Calculated properties

* a-SiO2 with a surface OH coverage of 4.1 per nm², reaction O-[C3H9Si]* + TiI4 → O-TiI3* + [C3H9Si]I at a full inhibitor layer of (dimethylamino)trimethylsilane (bound by SiMe3(NMe2) + H* → SiC3H9* + C2H7N; 2.8 per nm²), supercell area 1.45 nm², p_gas = 10 Pa: transition-state theory on r2SCAN+rVV10 (remark: not checked against measurements; one patch of a glass that a learned potential made; the slab has a lower form; with estimated vibrations) log10 of the net rate per site in s⁻¹ at 250 °C, for this reaction in the absence of competing ones -21.5, log10 of the net rate per site in s⁻¹ at 400 °C, for this reaction in the absence of competing ones -17.2, log10 of the net rate per site in s⁻¹ at 550 °C, for this reaction in the absence of competing ones -14.4
* a-HfO2 with a surface OH coverage of 6.7 per nm², reaction Hf(NEtMe)4 → HfC12H32N4(H)* (in which the surface's O-H bond parts, with what it took from the surface in brackets; Hf(NEtMe)4 = tetrakis(ethylmethylamido)hafnium) at a full inhibitor layer of aniline (bound by aniline + OH* → C6H6N* + H2O; 4.2 per nm²), supercell area 1.19 nm², p_gas = 10 Pa: transition-state theory on ωB97M-V//r2SCAN+rVV10 (remark: not checked against measurements; a product has no bond to the surface, and might desorb; a surface atom is drawn up, over an unknown barrier; an unconfirmed saddle; crowded by its periodic images; one patch of a glass that a learned potential made; the product can fall back, so it assumes a further step that takes 1 s; with estimated vibrations) log10 of the net rate per site in s⁻¹ at 150 °C, for this reaction in the absence of competing ones -31.9, log10 of the net rate per site in s⁻¹ at 250 °C, for this reaction in the absence of competing ones -29.3, log10 of the net rate per site in s⁻¹ at 350 °C, for this reaction in the absence of competing ones -27.6
* pristine TiN(100), reaction [C2H5S2]* + Ru(tmm)(CO)3 → [C2H5S2]Ru(tmm)(CO)2* + CO (Ru(tmm)(CO)3 = tricarbonyl(trimethylenemethane)ruthenium) at a full inhibitor layer of 1,2-ethanedithiol (bound by ethanedithiol → C2H5S2* + ½ H2; 3.4 per nm²), less one molecule per cell,, supercell area 1.78 nm², p_gas = 10 Pa: transition-state theory on rev-vdW-DF2//r2SCAN+rVV10 (remark: not checked against measurements; a higher saddle may lie on the way; an unconfirmed saddle; the reference layer relaxed to a lower form; with estimated vibrations) Arrhenius activation energy of the reaction from the adsorbed state at 250 °C 1.74 eV, log10(k/s⁻¹) from the adsorbed state at 250 °C -3.7, lg of the reactive collision probability at the surface at 250 °C -16.0
* clean (111) surface of rhodium, reaction MoO2Cl2 → MoOCl2* + O* at a full inhibitor layer of butanethiol (bound by BuSH → C4H9S* + ½ H2; 7.0 per nm²), supercell area 0.99 nm², p_gas = 10 Pa: transition-state theory on r2SCAN+rVV10 (remark: not checked against measurements; an inhibitor lifts off the surface, over an unknown barrier; from a constrained structure, not a true saddle; includes a rearrangement of the surface; r2SCAN+rVV10's magnetism here may be an artefact; the final products' energy is unknown; the inhibitors move aside, over an unknown barrier; with estimated vibrations) log10 of the net rate per site in s⁻¹ at 250 °C, for this reaction in the absence of competing ones -46.1, log10 of the net rate per site in s⁻¹ at 400 °C, for this reaction in the absence of competing ones -35.8, log10 of the net rate per site in s⁻¹ at 550 °C, for this reaction in the absence of competing ones -29.3
* amorphous MoO3 with 4.1 OH per nm² (a model of molybdenum's native oxide), reaction C4H10O3P* + H2 → BuPO3H2 + H* at a full inhibitor layer of butylphosphonic acid (bound by BuPO3H2 + OH* → PC4H10O3* + H2O; 3.4 per nm²), 1.46 nm² cell, gas at 10 Pa: transition-state theory on ωB97M-V//r2SCAN+rVV10 (remark: r2SCAN+rVV10 missed its lab check on layers' densities and losses; an upper limit; from a constrained structure, not a true saddle; one patch of a glass that a learned potential made; the reference surface relaxed to a lower form; with estimated vibrations) Arrhenius activation energy of the reaction from the adsorbed state at 250 °C 1.82 eV, log10(k/s⁻¹) from the adsorbed state at 250 °C -5.9, lg of the reactive collision probability at the surface at 250 °C -18.6
* bare W(110), reaction Hf(NMe2)4 → C8H23HfN4* + H* (by C-H scission; Hf(NMe2)4 = tetrakis(dimethylamido)hafnium) at a full inhibitor layer of 1-hexene (bound by BuCHCH2 → C6H11* + ½ H2; 3.4 per nm²), 1.48 nm² cell: optB88-vdW//r2SCAN+rVV10 (remark: not checked against measurements; the inhibitors move aside, over an unknown barrier) apparent activation energy relative to the separated reactants 0.54 eV, activation barrier from the adsorbed state 1.68 eV, shift of the transition-state energy by the inhibitor, inhibited less uninhibited surface, each at its best site 3.46 eV, adsorbed-product state energy with respect to the isolated reactants -0.33 eV
* bare Cu(111), reaction Ru(EtCp)2 → Ru(EtCp)* + EtCp* (Ru(EtCp)2 = bis(ethylcyclopentadienyl)ruthenium) at a full inhibitor layer of 1-hexene (bound by BuCHCH2 → C6H11* + ½ H2; 2.7 per nm²), less one molecule per cell,, 1.48 nm² cell, gas at 10 Pa: transition-state theory on rev-vdW-DF2//r2SCAN+rVV10 (remark: not checked against measurements; from a constrained structure, not a true saddle; the inhibitors move aside, over an unknown barrier; the product can fall back, so it assumes a further step that takes 1 s; with estimated vibrations) log10 of the net rate per site in s⁻¹ at 150 °C, for this reaction in the absence of competing ones -24.1, log10 of the net rate per site in s⁻¹ at 250 °C, for this reaction in the absence of competing ones -22.0, log10 of the net rate per site in s⁻¹ at 350 °C, for this reaction in the absence of competing ones -20.5
* Cu2O(100) with 5.6 bridging OH per nm² (a model of copper's native oxide), carrying the product of MoCp2H2 → MoH(C5H5)2* + H*, reaction MoH(C5H5)2* + H2 → MoH2(C5H5)* + CpH, 1.43 nm² periodic slab model: HSE06-D3(BJ)//r2SCAN+rVV10 (remark: not checked against measurements) activation barrier from the adsorbed state 2.10 eV, apparent activation energy relative to the separated reactants 1.98 eV, adsorbed-product state energy with respect to the isolated reactants 0.55 eV, overall energy change of reaction from isolated reactants to isolated products 1.50 eV, desorption energy of the gaseous by-product 0.96 eV
* bare Ru(0001), tetrakis(dimethylamido)hafnium adsorbed on a full inhibitor layer of 1-hexene (bound by BuCHCH2 → C6H11* + ½ H2; 4.4 per nm²), 1.57 nm² cell: transition-state theory on optB88-vdW//r2SCAN+rVV10 (remark: not checked against measurements; with estimated vibrations) log10 of the rate constant for non-dissociative desorption in s⁻¹ at 150 °C 9.0, log10 of the rate constant for non-dissociative desorption in s⁻¹ at 250 °C 10.9, log10 of the rate constant for non-dissociative desorption in s⁻¹ at 350 °C 12.2
* clean (110) surface of molybdenum, (tert-butylimido)tris(dimethylamido)tantalum adsorbed on a full inhibitor layer of (dimethylamino)trimethylsilane (bound by SiMe3(NMe2) → SiC5H14N* + ½ H2; 2.0 per nm²), 1.54 nm² periodic slab model: transition-state theory on optB88-vdW//r2SCAN+rVV10 (remark: not checked against measurements; with estimated vibrations) log10 of the rate constant for non-dissociative desorption in s⁻¹ at 150 °C 10.0, log10 of the rate constant for non-dissociative desorption in s⁻¹ at 250 °C 11.9
* wurtzite CoO(0001) with 5.7 bridging OH per nm² (a model of cobalt's native oxide), carrying the product of Mo(CO)6 → Mo(CO)5* + CO, reaction Mo(CO)5* + H2 → Mo(CO)4(H2)* + CO, 1.40 nm² periodic slab model: r2SCAN+rVV10 (remark: not checked against measurements) adsorbed-product state energy with respect to the isolated reactants 0.34 eV, overall energy change of reaction from isolated reactants to isolated products 1.13 eV, desorption energy of the gaseous by-product 0.79 eV
* pristine TiC(100), reaction Ru(tmm)(CO)3 → Ru(tmm)(CO)2* + CO* (Ru(tmm)(CO)3 = tricarbonyl(trimethylenemethane)ruthenium) at a full inhibitor layer of butanethiol (bound by BuSH → C4H9S* + H*; 2.5 per nm²), less one molecule per cell,, supercell area 1.21 nm², p_gas = 10 Pa: transition-state theory on r2SCAN+rVV10 (remark: not checked against measurements; with estimated vibrations) log10 of the prefactor of the reaction from the adsorbed state in s⁻¹ at 250 °C 13.1, log10(k/s⁻¹) from the adsorbed state at 250 °C 2.8
* a-Al2O3 with a surface OH coverage of 7.2 per nm², reaction O-H* + MoCl5 → O-MoCl4* + HCl at a full inhibitor layer of FC6H4NH2 (bound by FC6H4NH2 + OH* → C6H5NF* + H2O; 3.6 per nm²), less one molecule per cell,, 1.11 nm² periodic slab model: r2SCAN+rVV10 (remark: one patch of a glass that a learned potential made; the slab has a lower form) Bader net atomic charge of the reacting O at the saddle point -1.24 e, Bader net atomic charge of the reacting H at the saddle point 0.47 e, Bader net atomic charge of the reacting Mo at the saddle point 2.13 e, Bader net atomic charge of the reacting Cl at the saddle point -0.54 e
* Si(100)-(2×1):H with one H per dimer atom, reaction Hf(OiPr)4 → HfC12H28O4(H)* (in which the surface's Si-H bond parts, with what it took from the surface in brackets; Hf(OiPr)4 = tetraisopropoxohafnium), supercell area 2.36 nm², p_gas = 10 Pa: transition-state theory on optB88-vdW//r2SCAN+rVV10 (remark: r2SCAN+rVV10 missed its lab check on sticking probabilities; with estimated vibrations) log10(k/s⁻¹) from the adsorbed state at 250 °C 2.9
* amorphous Si3N4 surface with 4.3 NH2 nm⁻² and 4.3 NH nm⁻², reaction N-H* + Ru(EtCp)(dmpd) → N-Ru(dmpd)* + EtCpH (Ru(EtCp)(dmpd) = (2,4-dimethylpentadienyl)(ethylcyclopentadienyl)ruthenium) at a full inhibitor layer of acetic acid (bound by AcOH + NH2* → C2H3O2* + NH3; 4.3 per nm²), less one molecule per cell,, supercell area 1.16 nm², p_gas = 10 Pa: transition-state theory on HSE06-D3(BJ)//r2SCAN+rVV10 (remark: not checked against measurements; a spectator ligand has slipped on or left its metal; its edge-sharing tetrahedra may be unusually reactive; one patch of a glass that a learned potential made; the slab has a lower form; with estimated vibrations) log10 of the backward rate constant (s⁻¹) at 250 °C 11.0
* bare cubic-phase TaN(100) with a distortion, reaction MoO2(acac)2 → C10H13MoO6* + H* (by C-H scission, on the surface's metal atoms; MoO2(acac)2 = bis(acetylacetonato)dioxomolybdenum), 1.54 nm² periodic slab model: rev-vdW-DF2//r2SCAN+rVV10 (remark: r2SCAN+rVV10 missed its lab check on barriers; a structure isn't fully relaxed; crowded by its periodic images; its electronic state is in doubt; other bonds change too; the adsorbed molecule has a nearly broken bond; the ideal slab's distortion is peculiar to this cell) activation barrier from the adsorbed state 0.51 eV